Simulation summary

LaPtSbO6 (space group #149) was studied in vdW-DF-C09 (remark: doubtful: it includes the strain energy of another functional's geometry), where its enthalpy of formation equals -1.84 eV/atom.
Within PET-OMat-S (machine-learned potential), MgCd6S7 (space group #160) ((0001) in-plane biaxial strain of +1.5%) is found to have a mean atomic volume of 26.2 Å³/atom.
CsSrCaO6Br (space group #146) (at the lattice parameters of CsSrCaO6I) was studied in DSH, where its computed minimum direct band gap equals 5.118 eV.
Within PBEsol, lithium metaplumbate (Li2PbO3) (space group #36) is found to have a harmonic mean of the directional hole effective masses of 1.770 m_0, a G_VRH of 22.32 GPa, an aggregate Young's modulus Y (VRH) of 59.27 GPa, a polycrystalline Poisson's ratio ν (Hill average) of 0.328 and a longitudinal sound velocity v_l (polycrystalline) of 3.822 km/s.